Simulation summary

| crystal | symmetry | system | experiment | method | remark | result |
|---|---|---|---|---|---|---|
| Co₂PBr | P6̄m2 | -1.5% biaxial strain in the (0001) plane | - | MACE-MPA-0 (machine-learned potential) | - | energy relative to the unstrained cell 2.728 meV/atom; mean in-plane stress, positive in tension -1.902 GPa |
| PbTiO₃ | I4/mcm | at 12 GPa | - | GLLB-SC | - | theoretical smallest direct gap 2.860 eV |
| Cd2SSe | P3m1 | +0.75% biaxial strain in the (0001) plane | - | HSE06@PBE | - | theoretical band gap 1.63 eV |
| Mg₃ZnO₄ | C2/m | +4.5% shear strain between [100] and [010] | - | PBEsol | - | hole mass (harmonic mean over directions) 1.226 m_e; energy relative to the unstrained cell 5.388 meV/atom; shear stress 4.103 GPa |
| NaLaBiI | P4/mmm | - | - | PBE | - | density 5.702 g/cm³; mean distance to the nearest neighbour 3.291 Å; lattice constant a 4.654 Å; lattice constant c 6.692 Å; mean distance from the Bi site to its 6 nearest neighbours 3.309 Å |
| GeWO₅ | Pmma | +1.5% uniaxial strain along [100], other dimensions held | - | LDA | - | energy relative to the unstrained cell 3.144 meV/atom; uniaxial stress, positive in tension 6.156 GPa |
| BaPbCu₂O₄ | Amm2 | - | - | MACE-MPA-0 (machine-learned potential) | - | lowest optical phonon at the zone centre (negative if imaginary) -145.3 cm⁻¹ |
| Ni₃Zn₃Pb₂ | Pmm2 | on the lattice of Ni3Zn3Sn2 | - | PBE | - | mean distance to the nearest neighbour 2.509 Å; mean distance from the Pb site to its 12 nearest neighbours 2.846 Å |
| Rb₂TaNbO₆ | Pm | on the lattice of K2TaNbO6 | - | PBE0@PBE | - | theoretical band gap 4.42 eV |
| Sr₂ZrPbO₆ | P4mm | - | - | SCAN | doubtful: it includes the strain energy of another functional's geometry | energy relative to the Amm2 structure -0.63 meV/atom |
| Ti₃SiO₈ | C2/m | +1% biaxial strain in the (001) plane | - | rigid-ion Morse (force field) | - | energy relative to the unstrained cell 2.634 meV/atom; mean in-plane stress, positive in tension 4.254 GPa |
| AlB₅N₄P₂ | Cm | - | - | PBEsol | doubtful: the gap is so narrow that the bands may be crossed or inverted | theoretical smallest direct gap 0.527 eV |
| Hf2SnSiO8 | I-4m2 | +1% biaxial strain in the (001) plane | - | PBE | - | theoretical band gap 3.36 eV |
| sulvanite-type Cu₃NbS₄ | - | - | - | PBE | - | bulk modulus 40 GPa |
| PbSi₂C₂Sn | P3m1 | -3.6% uniaxial strain along [0001] | - | rev-vdW-DF2 | doubtful | energy relative to the unstrained cell 7.808 meV/atom |
| Mg₅CdO₆ | C2/m | - | - | PBEsol | - | shortest distance from Cd to its first shell of neighbours 2.256 Å; longest distance from Cd to its first shell of neighbours 2.285 Å |
| Cu₂CdSnO₄ | P3̄m1 | at 2 GPa | - | LDA | - | volume 11.8 Å³ per atom |
| Ti₃N₂O₃ | Cmc2₁ | - | - | AM05 | - | mean electron effective mass 1.34 electron masses |
| Sc4Os2InAl | Pmmm | - | - | PBEsol | - | density of states within about 0.2 eV of the Fermi level 0.333 states/eV per atom |
| LaTiO₃ | I4/mcm | - | LaTiO3 (phase not stated): band gap = 0.2 eV (antiferromagnetic insulating state, below 125 K) | BLYP | - | theoretical band gap 0.00 eV |
| bcc Ag | - | - | - | PBEsol | - | mean Fermi velocity 13.73 10⁵ m/s |
| ScBi₂FeO₆ | C2/m | - | - | PBE | doubtful: it includes the strain energy of another functional's geometry | formation energy -1.60 eV per atom |
| TaVMo₂O₁₁ | R3m | - | - | PET-OMat-S+D3(BJ) (machine-learned potential) | - | elastic constant C44 25.48 GPa; Poisson's ratio (Hill average) 0.296 |
| HfSiO₄ | I4₁/amd | - | - | r²SCAN+SOC | - | theoretical smallest direct gap 6.365 eV |